Computed values

When neutral Li in an interstitial position in GaGe2Sb (space group I-42d) (32 atoms per supercell) is calculated with r2SCAN, the average DOS within approximately ±0.4 eV of the Fermi level is 0.201 states/eV per atom. We ran MVS on CaZn4Si3 (space group P4/mmm) and found that its average DOS within approximately ±0.4 eV of the Fermi level is 0.140 states/eV per atom. When a Cu-for-Ni substitution (site 3 of 3) in MnFe4Pt2Ni3 (space group P4mm) (dopant: Cu, 6.67%) is calculated with r2SCAN, the average DOS within approximately ±0.4 eV of the Fermi level is 0.653 states/eV per atom, the spin polarisation in the vicinity of the Fermi level is -57.79 %, the M_tot per cell is 94.45 μ_B and the maximum local spin moment is 3.718 μ_B. When neutral C in an interstitial position in Zr8NO3 (space group C2/m) (36 atoms per supercell) is calculated with PBEsol, the average DOS within approximately ±0.4 eV of the Fermi level is 0.463 states/eV per atom. When Sr3LaFe4O12 (space group Im-3m) is calculated with mBEEF, the average DOS within approximately ±0.4 eV of the Fermi level is 0.228 states/eV per atom and the maximum local spin moment is 3.396 μ_B. We ran HSE06 on a Ge-for-Si substitution in CoSi4 (space group I4/mmm) (1 out of 20) and found that its average DOS within approximately ±0.4 eV of the Fermi level is 0.191 states/eV per atom. When Ca3Pd (space group Pnma) is calculated with optPBE-vdW, the average DOS within approximately ±0.4 eV of the Fermi level is 0.684 states/eV per atom. When Mg2IrSi2 (space group P4/mbm) is calculated with PBEsol, the average DOS within approximately ±0.4 eV of the Fermi level is 0.182 states/eV per atom.